First-principles data

mBJ gives Sc₃InYN₅ (space group I4mm, no. 107) a me* of 0.38 m_0.
PBE+D3(BJ) predicts that zinc-blende GaP (space group F4̄3m, no. 216) (strained +3% in shear between [110] and [001]) (remark: doubtful) has a me* of 0.19 m_0. In experiments on GaP (F-43m), the electron mass is 0.25 m_e (n-type, cyclotron mass, B along [100], pulsed-field cyclotron resonance).
r2SCAN predicts that KMgNiO6I (space group P312) (+3.6% biaxial strain in the (0001) plane) has a me* of 0.67 m_0.
LAK predicts that 27R-SiC ((0001)-plane biaxial strain: +3%) has a me* of 0.40 m_0. As measured, unstrained SiC (α, P63mc) has an electron mass of 0.6 m_e (averaged effective mass).
PBEsol predicts that Ba2TiSnO6 (space group Fm-3m) has a me* of 0.47 m_0.
PBE+D3 gives AuBr (space group P42/ncm) (+2.4% biaxial strain in the (001) plane) a me* of 0.77 m_0.
TASK predicts that MoSSe (space group P6₃mc, no. 186) has a me* of 0.57 m_0.
PBE+D3 gives CuI (space group P3m1, no. 156) ((0001)-plane biaxial strain: +2%) a me* of 0.22 m_0. In the lab, unstrained CuI (F-43m) shows an electron mass of 0.33 m_e.
vdW-DF-C09 predicts that HfF2I2 (space group Cmmm) (at 0.5 GPa) has a me* of 1.08 m_0.
WC predicts that Pb2CaMoO6 (space group Fm-3m) has a me* of 0.69 m_0.
LDA gives Ca₂ZrTiO₆ (space group Pmm2, no. 25) (remark: doubtful) a me* of 0.99 m_0.
LDA predicts that GaAlPAs (space group P3m1, no. 156) has a me* of 0.31 m_0.
PBE predicts that PbCdSe2 (space group Pmn21) has a me* of 1.10 m_0.
PBE gives BaSrHf2O6 (space group Pmm2) (at 3 GPa) a me* of 0.46 m_0.
GLLB-SC gives Si₂GeO₆ (space group C2, no. 5) (uniaxial strain ∥ [100]: -0.75%) a me* of 0.59 m_0.
rVV10 predicts that Sr₂BiNbO₆ (space group Pmm2, no. 25) (remark: doubtful) has a me* of 1.67 m_0.
AM05 gives Cu₂InAlO₄ (space group C2/m, no. 12) ((001)-plane biaxial strain: +1%) a me* of 0.51 m_0.
PBEsol gives Hf2ZrTiO8 (space group I-42m) a me* of 2.74 m_0.
PBE predicts that willemite-II Si3N4 (space group I-43d) (remark: doubtful) has a me* of 0.83 m_0. Measurements on Si3N4 (amorphous) find an electron mass of 0.5 m_e (film, approximate value).
PBEsol gives SnSi₃O₈ (space group P2/m, no. 10) a me* of 0.41 m_0.
PBEsol gives Sn2GeSiO8 (space group I-4) a me* of 0.21 m_0.
revPBE+D3(BJ) gives GeSiO₄ (space group I4₁md, no. 109) (+1% [110] uniaxial strain, lateral dimensions fixed) a me* of 0.33 m_0.
PBEsol predicts that MgCd₂HgTe₄ (space group Cm, no. 8) (uniaxial strain ∥ [001]: -1.2%) has a me* of 0.07 m_0.
r2SCAN gives Zr₃SiO₈ (space group Immm, no. 71) a me* of 1.32 m_0.
PBE predicts that MgCdSn2O6 (space group R3) (+1.5% uniaxial strain along [0001]) has a me* of 0.22 m_0.
LDA predicts that a two-dimensional structure of Sc₂Se₂Te has a me* of 0.64 m_0.
PBEsol predicts that ZnSn₂CdO₄ (space group Cm, no. 8) (using the ZnSn₂GeO₄ cell parameters) has a me* of 0.23 m_0.
rev-vdW-DF2 predicts that K₂CuAsCl₆ (space group Fm3̄m, no. 225) has a me* of 0.35 m_0.
PBE gives ZrGeSiO₆ (space group P2, no. 3) a me* of 0.79 m_0.
LDA predicts that W3MoS4Se4 (space group Pm) (-1.5% uniaxial strain along [010]) (remark: doubtful) has a me* of 0.59 m_0.
PBE gives InGaAlN₃ (space group P3m1, no. 156) a me* of 0.12 m_0.
PBE predicts that NaLaTi₂S₆ (space group Amm2, no. 38) (remark: doubtful: the gap is so narrow that the bands may be inverted) has a me* of 0.70 m_0.